HSE06 (relaxed in HSE06) gives O2 as a molecular interstitial in an amorphous InGaZnO4 matrix (at a site beside a void where it rests at charge 0 as a triplet O2 molecule, with O bonded to In at 2.63 Å, and O bonded to no metal) (remark: a learned potential made the glass; not checked against measurements, and a related check on crystals missed; one site in one model) a transition level below conduction band (0/-2) of 0.36 eV, a transition level below conduction band (0/-1) of 0.21 eV and a transition level below conduction band (-1/-2) of 0.50 eV.